Calculated properties

Crystal, Symmetry, System, Method, Remark, Result
α-NaCoO2, -, -, HSE06, -, calculated energy band gap 4.1 eV
Hf6CN5, P2/m, "neutral nitrogen vacancy defect (site 1 of 3), 24-atom cell, from the pure elements", HSE06, doubtful: it includes the strain energy of another functional's geometry, E_form 3.4 eV